Simulation summary

Li2NaP (Fm-3m) by MS2 → hole mass (harmonic mean over directions) 0.404 m_e
Mg2V2O7 (magnesium pyrovanadate) (C2/m) by r²SCAN+D3(BJ) → hole mass (harmonic mean over directions) 2.210 m_e
ordered Sn0.2Si0.8C (I-4m2) by r²SCAN (remark: doubtful) → hole mass (harmonic mean over directions) 0.519 m_e
LuCsO2 (P6_3/mmc) by GGA-PBEsol → hole mass (harmonic mean over directions) 1.081 m_e, shear modulus (Hill average) 48.69 GPa, Young's modulus (Hill average) 124.2 GPa, elastic constant C11 201.7 GPa, elastic constant C12 58.32 GPa
ordered K0.5Na0.5LiSe (P4mm) by r²SCAN (remark: doubtful) → hole mass (harmonic mean over directions) 0.806 m_e
AgInC4P2N2 (Cmm2) by GGA-PBEsol → hole mass (harmonic mean over directions) 2.099 m_e
Zn4BeSe3Te2 (Imm2) by GGA-PBEsol → hole mass (harmonic mean over directions) 0.231 m_e, shear modulus (Hill average) 29.27 GPa, Young's modulus (Hill average) 75.62 GPa, Poisson's ratio (Hill average) 0.292, longitudinal speed of sound in a polycrystal 4.283 km/s
TiLa2SrO6 (C2/m) by r²SCAN → hole mass (harmonic mean over directions) 1.653 m_e
Ca4Cl5F3 (Pm) by EV93 (remark: doubtful) → hole mass (harmonic mean over directions) 4.464 m_e
Mg2GeO4 (magnesium orthogermanate) (Imma) by r²SCAN (remark: doubtful) → hole mass (harmonic mean over directions) 3.168 m_e
LiZrIrPb (F-43m) by vdW-DF-cx → hole mass (harmonic mean over directions) 0.623 m_e
TiZrHfTeS5 (P1) by r²SCAN+rVV10 → hole mass (harmonic mean over directions) 0.332 m_e
Cd3PbSe4 (I-42m) by r²SCAN → hole mass (harmonic mean over directions) 0.877 m_e
Mg2SnNa2Te4 (C2/m) by r²SCAN → hole mass (harmonic mean over directions) 0.429 m_e
vacancy-ordered double perovskite cesium hexabromotellurate (Fm-3m) by rSCAN → hole mass (harmonic mean over directions) 1.694 m_e
BiSc2NaO6 (R3) by r²SCAN (remark: doubtful) → hole mass (harmonic mean over directions) 4.957 m_e